{"compound": "rhombohedral Sr₈O₇(O₂)", "space_group": "R3̄m, rhombohedral", "method": "r2SCAN", "ΔEf [eV per atom]": -2.75}
{"compound": "hexagonal Zr₄Mn₃Fe₃Pd₂", "space_group": "P6̄m2, hexagonal", "method": "r2SCAN", "ΔEf [eV per atom]": -0.27}
{"compound": "monoclinic RbLiO₂", "space_group": "C2/m, monoclinic", "method": "r²SCANh", "ΔEf [eV per atom]": -1.35}
{"compound": "tetragonal Ba₂YTaO₆", "space_group": "I4/m, tetragonal", "method": "r2SCAN", "ΔEf [eV per atom]": -3.48}
{"compound": "hexagonal KPd₂Ge", "space_group": "P6₃/mmc, hexagonal", "method": "r2SCAN", "ΔEf [eV per atom]": -0.36}
{"compound": "tetragonal CsAl₂SbTe₂", "space_group": "P4̄m2, tetragonal", "method": "optB86b-vdW", "ΔEf [eV per atom]": -0.59}
{"compound": "monoclinic CuAsTe", "space_group": "P2₁/m, monoclinic", "method": "r2SCAN", "ΔEf [eV per atom]": 0.04}
{"compound": "orthorhombic Zn₂VO₄F", "space_group": "Pmn2₁, orthorhombic", "method": "r²SCAN+rVV10", "ΔEf [eV per atom]": -2.11}
{"compound": "trigonal Ca₂C₃H₃IBr₃", "space_group": "P3̄, trigonal", "method": "r2SCAN", "ΔEf [eV per atom]": -1.15}
{"compound": "monoclinic ZrSb₃", "space_group": "P2₁/m, monoclinic", "method": "r²SCAN+D3", "ΔEf [eV per atom]": -0.46}
{"compound": "trigonal Zn₁₁BeTe₂Se₁₀", "space_group": "P3m1, trigonal", "method": "r2SCAN", "ΔEf [eV per atom]": -0.77}
{"compound": "trigonal Sr₃AlZrTaO₉", "space_group": "P3m1, trigonal", "method": "r2SCAN", "ΔEf [eV per atom]": -3.42}